DFT results

formula; system; method; remark; result
bare W(110); "reaction [C5H8N]* + Hf(NMe2)4 → NMe2* + [C5H8N]Hf(NMe2)3* (Hf(NMe2)4 = tetrakis(dimethylamido)hafnium) at a full inhibitor layer of pentanenitrile (bound by BuCN → C5H8N* + ½ H2; 2.7 per nm²), 1.48 nm² cell, gas at 10 Pa"; transition-state theory on optB88-vdW//r2SCAN+rVV10; "not checked against measurements; the top may be a constrained point on the way into the layer; with estimated vibrations"; log k (base 10, k in s⁻¹) for the surface reaction from the adsorbed state at 250 °C -6.6
bare Cu(111) surface; "reaction Ru(tmm)(CO)3 → Ru(tmm)(CO)2* + CO* (Ru(tmm)(CO)3 = tricarbonyl(trimethylenemethane)ruthenium) at a full inhibitor layer of methanesulfonic acid (bound by MeSO3H → CH3SO3* + ½ H2; 5.4 per nm²), surface cell area 1.48 nm², p = 10 Pa"; transition-state theory on optB88-vdW//r2SCAN+rVV10; "not checked against measurements; a higher saddle may lie on the way; a surface atom is drawn up, over an unknown barrier; an unconfirmed saddle; the inhibitors move aside, over an unknown barrier; the reference layer relaxed to a lower form; with estimated vibrations"; log k (base 10, k in s⁻¹) for the surface reaction from the adsorbed state at 250 °C -3.3
a-SiO2 (4.1 OH/nm²); "reaction [C4H12NSi]* + RuCpEt(CO)2 → [C4H12NSi]Ru(C5H5)Et(CO)* + CO (RuCpEt(CO)2 = dicarbonyl(cyclopentadienyl)(ethyl)ruthenium) at a full inhibitor layer of bis(dimethylamino)dimethylsilane (bound by SiMe2(NMe2)2 + H* → SiC4H12N* + C2H7N; 2.1 per nm²), surface cell area 1.45 nm², p = 10 Pa"; transition-state theory on ωB97M-V//r2SCAN+rVV10; "not checked against measurements; from a constrained structure, not a true saddle; one patch of a glass that a learned potential made; the slab has a lower form; with estimated vibrations"; log k (base 10, k in s⁻¹) for the surface reaction from the adsorbed state at 250 °C -10.6
a-HfO2 (F coverage: 6.7 nm⁻²); "reaction HfCl4 → HfCl3* + Cl* at a full inhibitor layer of aniline (bound by aniline → aniline*; 3.3 per nm²), less one molecule per cell,, surface cell area 1.19 nm², p = 10 Pa"; transition-state theory on HSE06-D3(BJ)//r2SCAN+rVV10; "not checked against measurements; a lower path may exist; from a constrained structure, not a true saddle; one patch of a glass that a learned potential made; the rate leaves out the wait in a deeper state, so may be far too fast; the slab has a lower form; the top may be a constrained point on the way into the layer; the top of the way in, as none of the reaction's own was located; with estimated vibrations"; log k (base 10, k in s⁻¹) for the surface reaction from the adsorbed state at 250 °C 7.0
bare Ru(0001) surface; "reaction [C5H14NSi]* + RuCpEt(CO)2 → Et* + [C5H14NSi]Ru(C5H5)(CO)2* (RuCpEt(CO)2 = dicarbonyl(cyclopentadienyl)(ethyl)ruthenium) at a full inhibitor layer of (dimethylamino)trimethylsilane (bound by SiMe3(NMe2) → SiC5H14N* + ½ H2; 1.9 per nm²), surface cell area 1.57 nm², p = 10 Pa"; transition-state theory on rev-vdW-DF2//r2SCAN+rVV10; "not checked against measurements; from a constrained structure, not a true saddle; with estimated vibrations"; log k (base 10, k in s⁻¹) for the surface reaction from the adsorbed state at 250 °C -21.0
bare TiN(100); "reaction [C4H9S]* + TiI4 → I* + [C4H9S]TiI3* at a full inhibitor layer of butanethiol (bound by BuSH → C4H9S* + ½ H2; 5.6 per nm²), less one molecule per cell,, 1.78 nm² cell, gas at 10 Pa"; transition-state theory on optB88-vdW//r2SCAN+rVV10; "not checked against measurements; from a constrained structure, not a true saddle; the reference layer relaxed to a lower form; the top is only an upper limit; the top may be a constrained point on the way into the layer; the top of the way in, as none of the reaction's own was located; with estimated vibrations"; log k (base 10, k in s⁻¹) for the surface reaction from the adsorbed state at 400 °C -7.0